{"compound": "IrSb", "space_group": "P63/mmc", "system": "(11-20) surface, 6.0 Å film", "method": "DFT-r2SCAN", "near-Fermi-level density of states (DOS, window half-width ≈ 0.2 eV) [states/eV per atom]": 0.776}